crystal; space group; method; remark; result
BiAlO3; R3m; DFT-PBEsol; -; calculated smallest direct gap 2.874 eV
Al2InGaO6; R3; WC; doubtful; directionally averaged hole effective mass (harmonic mean) 1.605 m_0